Calculated properties

At the r²SCAN+rVV10 level, the band of the O-H stretch of hydrogen-bonded OH bonded to Si (one mode per cell) at the reacting site before the step Hf-O-H* + Zr(NMe2)4 → Hf-O-Zr(NMe2)3* + HNMe2 (earlier: HfCl4 binds at O-H and loses Cl as HCl, then H2O replaces the grafted group's Cl with OH, releasing HCl (three times)) on α-cristobalite SiO2(101) with 4.9 single silanols per nm² (1.6 nm² cell) shows a mean length of the stretching bonds of 0.982 Å, a Cartesian force constant between the bond's two atoms (along the bond) of 39.9 eV/Å² and a hydrogen-bond length from H to O of 1.77 Å.